second transition state in the aqueous oxidation of the Si-As bond of SiH2(OH)-AsH2 (a cluster model of arsenic-doped silicon) by H2O2 with F⁻, 3 further explicit waters, etchant at 1 mol/L, its parts already together, multistep oxidation; at this point: Si-As breaks by ωB97M-V/SMD//B3LYP-D4 → Si-As Wiberg bond order (bond to the leaving group) 0.27, intrinsic atomic orbital charge on the central Si 1.35 e, intrinsic atomic orbital charge on the leaving As -0.56 e
the second transition state in the aqueous cleavage of the Si-As bond of SiH2(OH)-AsH2 (a cluster model of arsenic-doped silicon) by water (helped by NH3), 3 further explicit waters, etchant at 1 mol/L, associative path; at this point: Si-As breaks by ωB97M-V/SMD//B3LYP-D4 → Si-As Wiberg bond order (bond to the leaving group) 0.39, intrinsic atomic orbital charge on the central Si 1.23 e, intrinsic atomic orbital charge on the leaving As -0.57 e